{"compound": "Ca2YAl3Hf2O12", "space_group": "I41/acd, #142", "method": "DFT (r2SCAN)", "bulk modulus B0 [GPa]": 151}
{"compound": "TbPt2Sn", "space_group": "P63/mmc, #194", "method": "DFT (r2SCAN)", "bulk modulus B0 [GPa]": 142}